Fm-3m Rh(111) on P3221 SiO2(10-10) / r²SCAN+rVV10 with HSE06 band edges (remark: this method failed a lab check: a barrier's change between two metals on one substrate) / electron barrier 3.98 eV / hole barrier 3.88 eV
P-3m1 HfTe2(0001) on F-43m BeTe(111)B, fit 2 / r²SCAN+rVV10 / shortest distance across 2.43 Å / interface dipole -0.782 eV
Ir(100)/NaBr(100) interface / r²SCAN+rVV10 / shortest distance across 2.81 Å / interface dipole 2.22 eV
Al₂Co₇Fe₁₁ (P4/mmm) / r2SCAN / bulk modulus 193 GPa
GeSe(100) with a NaBr(100) overlayer / r²SCAN+rVV10 with HSE06 band edges / valence offset (film less substrate) -1.99 eV / conduction offset (film less substrate) 2.02 eV
LaMg₃(100)/SrO(100) interface / r²SCAN+rVV10 (remark: this method failed a lab check: work of separation) / work of separation 1.38 J/m²
PbBi2Te4 on phosphorene / r²SCAN+rVV10 / binding energy 16.5 meV/Å² / spacing 3.49 Å / interface dipole -0.0477 eV
AlSb/AlSb₀.₇₅As₀.₂₅ heterostructure on GaSb(001) / HSE06 + spin-orbit coupling / electron barrier from the first layer into the second -0.183 eV / hole barrier from the first layer into the second 0.107 eV / computed first layer's gap 1.46 eV / computed second layer's gap 1.38 eV
CuSe₂(001)/AlGaN₂(010) [wurtzite (10-10)] interface / r²SCAN+rVV10 (remark: this method failed a lab check: work of separation) / work of separation 1.08 J/m²
1L-arsenene contacted by Au(111) / r²SCAN+rVV10 with HSE06 band edges (remark: this method failed a lab check: a barrier's change between two contacts, against spectra) / electron barrier 0.744 eV / hole barrier 1.36 eV
monolayer PtTeS stacked on monolayer WSSe / HSE06 with r²SCAN's spin-orbit shift (remark: unreliable, as it has next to no gap) / computed lower sheet's gap 1.90 eV / computed upper sheet's gap 1.23 eV
PbTiO3/NaTa0.5Sb0.5O3 on GdScO3(001) / a dielectric-dependent hybrid + spin-orbit coupling (remark: this method failed a lab check: barrier for electrons) / electron barrier from the first layer into the second 0.888 eV
CsRb2YNb2O8 (P-3m1) / r2SCAN / formation energy -2.85 eV per atom
Nb(110) on Sr-ended SrZrO3(010) (orthorhombic perovskite structure) / r²SCAN+rVV10 / spacing 2.49 Å
Ti₈C₅(0001)/Li₂S(111) interface / r²SCAN+rVV10 (remark: this method failed a lab check: work of separation) / work of separation 0.734 J/m²
Nb3N2 (Pbcn) / r²SCAN+rVV10 / shear modulus 106 GPa / Young's modulus 282 GPa
MoO₃(100)/TlBr(110) interface / r²SCAN+rVV10 / work of separation 0.220 J/m² / shortest distance across 2.90 Å / interface dipole 0.459 eV
TaC/BeTe(001) / r2SCAN / interface energy 1.40 J/m²
Ti on In2AsP(001) / r2SCAN / interface energy -1.23 J/m²
C₉Cs (P6/mmm) / r2SCAN / net magnetic moment 0.00 μB per atom
P-6m2 WN(10-10) on Fm-3m BaS(100) / r²SCAN+rVV10 with HSE06 band edges (remark: this method failed a lab check: a barrier's change between two metals on one substrate) / electron barrier 1.30 eV / hole barrier 1.76 eV
HfN(100) on top of cubic HfO₂(111) / r²SCAN+rVV10 with HSE06 band edges (remark: this method failed a lab check: a barrier's change between two metals on one substrate) / electron barrier 0.332 eV / hole barrier 5.10 eV
1L-SnSe contacted by Ca₂N / r²SCAN+rVV10 with HSE06 band edges (remark: the sheet didn't stay whole; this method failed a lab check: a barrier's change between two contacts, against spectra) / electron barrier 0.636 eV / hole barrier 0.909 eV
W(110) on Zr-ended CaZrO3(010) (orthorhombic perovskite structure) / r²SCAN+rVV10 with HSE06 band edges / electron barrier 1.94 eV
TiB(001)/Si(100) interface / r²SCAN+rVV10 (remark: this method failed a lab check: work of separation) / work of separation 3.27 J/m²
Mo(110)/LuPd(110) interface / r²SCAN+rVV10 / work of separation 3.31 J/m² / shortest distance across 2.64 Å / contact potential 1.11 eV
(311)-oriented NaCl-type NPa surface / r2SCAN / surface energy 2.15 J/m²
Ti2AlN (R-3m) / r2SCAN / density 4.31 g/cm³ / energy above competing phases 68 meV/atom / cohesive energy 5.66 eV/atom / states at Fermi level 0.44 per eV per atom [experiment: Ti2AlN (hexagonal H phase, P63/mmc): density = 4.31 g/cm³ (298 K, calculated from lattice parameters)]
film of AuBa on a-Al₂O₃ / r2SCAN (remark: a learned potential made the glass) / work function of the parted electrode 2.32 eV / unrelaxed work of separation 1.75 J/m²
V₃B₂(100) on top of BaSnO₃(100) / r²SCAN+rVV10 with HSE06 band edges (remark: this method failed a lab check: a barrier's change between two metals on one substrate) / electron barrier -0.218 eV / hole barrier 2.80 eV
Mo₄O₁₂Sr₃ (Im3̄m) / r2SCAN / volume 12.8 Å³ per atom
AgInS₂(101)/cubic CdSe(110) interface / r²SCAN+rVV10 / work of separation 0.461 J/m² / shortest distance across 2.48 Å / interface dipole 0.466 eV